First-principles data

[HSE06] trigonal AgCuAl4(11-20) surface (P3m1), 8.5 Å film (remark: doubtful: it includes the strain energy of another functional's geometry): surface energy σ = 1.04 J/m²
[optB88-vdW] tetragonal iron trigallide (FeGa3) (P42/mnm), Ta-for-Fe substitution, 1 in 8 (remark: doubtful: the moment doesn't fit the electron count, so bands are partly filled on this k-mesh): net magnetic moment of the simulation cell (spin only) = 0.631 μB, max. atomic spin moment m_s = 0.330 μB
[r2SCAN] monoclinic Ga3AlN3As (Pm): a = 8.025 Å, b = 3.343 Å, unit cell dimension c = 8.059 Å
[RS-DDH] hexagonal Ca2Mg2CuP3 (P63/mmc), neutral P antisite on the Cu site, 48-atom cell: calculated maximum bandgap in the neighbourhood of the Fermi energy = 0.730 eV, calculated occupied-unoccupied gap = 0.730 eV
[LDA] triclinic TiGeSe6 (P-1), vanadium-for-Ti substitution, 1 in 4: net magnetic moment of the simulation cell (spin only) = 1 μB, max. atomic spin moment m_s = 1.149 μB
[HSE06] cubic Y6In2N (Fm-3m) (remark: doubtful: it includes the strain energy of another functional's geometry): formation energy from the elements = -0.74 eV/atom
[B3LYP] trigonal BaIrPtO6 (P312), neutral vacant O site, 27-atom cell: calculated maximum bandgap in the neighbourhood of the Fermi energy = 1.366 eV, calculated occupied-unoccupied gap = 1.366 eV, net magnetic moment of the simulation cell (spin only) = 7 μB, max. atomic spin moment m_s = 1.206 μB
[PBEsol] InGaAsSb (P1), neutral As-on-Ga antisite (next to 3 As and 1 Sb), 32-atom cell, from the pure elements: defect formation energy = 1.42 eV
[HSE06] spinel GeCu2O4 (I41/amd), Mo-for-Cu substitution, 1 in 8 (remark: doubtful: the moment doesn't fit the electron count, so bands are partly filled on this k-mesh): calculated maximum bandgap in the neighbourhood of the Fermi energy = 0.893 eV, calculated occupied-unoccupied gap = 0.000 eV, net magnetic moment of the simulation cell (spin only) = 2.5 μB, max. atomic spin moment m_s = 1.858 μB
[HSE06] Sc4C3 (I-43d), Fe substituting for Sc, 1 in 16 (remark: doubtful: it includes the strain energy of another functional's geometry): ΔE_sub = 2.80 eV
[DD-r2SCANH] GeS2 (P42/nmc), Te substituting for S, 1 in 16: calculated maximum bandgap in the neighbourhood of the Fermi energy = 1.708 eV, calculated occupied-unoccupied gap = 1.708 eV [measured: undoped GeS2 (phase not stated): band gap 3.4 eV]
[PET-OMAD-S (machine-learned potential)] tetragonal Zr4TiIn3 (I4/mmm): elastic stiffness coefficient c44 = 72.95 GPa, polycrystalline Poisson's ratio ν (Hill average) = 0.299, aggregate compressional wave velocity V_P = 4.525 km s⁻¹, transverse sound velocity v_t of the polycrystalline aggregate = 2.425 km s⁻¹, Debye temperature (elastic) = 293.4 K
[r2SCAN] orthorhombic Pb3SnSe4 (Pmn21), neutral Pb antisite on the Se site (site 3 of 3), 32-atom cell: mean outward displacement of first-shell atoms from the defect site = 0.059 Å, largest host-atom relaxation distance = 0.388 Å
[BLYP] tin (Sn), thin film exposing the (110) face, about 8 Å thick, with Si for the outermost Sn: electron work function = 3.71 eV
[MGGAC] tetragonal ZrTaNb2 (P4/mmm): density of electronic states g(E) within roughly 0.4 eV on either side of the Fermi level = 1.400 states/eV per atom
[HISS] tetragonal Ca2RhPdN (P4/mmm), neutral vacant Pd site, 40-atom cell (remark: doubtful: the average over energy may be far from the value at the Fermi level itself, and can even change the other way): density of electronic states g(E) within roughly 0.4 eV on either side of the Fermi level = 0.316 states/eV per atom
[r2SCAN] monoclinic InAuAs2(010) surface (C2/m), 5.5 Å film: average nearest-neighbor distance = 2.587 Å, slab thickness between the outermost nuclei = 3.978 Å, minimum interatomic distance = 2.458 Å
[HSE06] trigonal CsCrVCl6(11-20) surface (P312), 6.2 Å film: calculated band gap E_g = 2.36 eV
[HSE06@PBE] tetragonal MgZn2S3(100) surface (I-4m2), 5.8 Å film: ionisation energy = 6.79 eV
[HSE06] cubic tungsten dioxide (WO2) (Fm-3m), (110) face, 6.9 Å film: density of electronic states g(E) within roughly 0.2 eV on either side of the Fermi level = 0.415 states/eV per atom
[PBEsol] tetragonal Hf4SiP (P4/mcc), Zr-for-Hf substitution, 1 in 16: density of electronic states g(E) within roughly 0.4 eV on either side of the Fermi level = 0.404 states/eV per atom
[PET-OMat-S (machine-learned potential)] tetragonal Y2Pt3AuAl4 (P-4m2), Pd-for-Pt substitution (4-fold site), 1 in 12: ΔE_sub = 0.33 eV
[r2SCAN] orthorhombic La3FeC3(010) surface (Cmcm), 10.6 Å film: density of electronic states g(E) within roughly 0.2 eV on either side of the Fermi level = 0.419 states/eV per atom, spin polarization near E_F = 24.86 %, max. atomic spin moment m_s = 1.765 μB
[PBEsol] monoclinic SrCaAl2O5 (Cm): formation energy from the elements = -3.06 eV/atom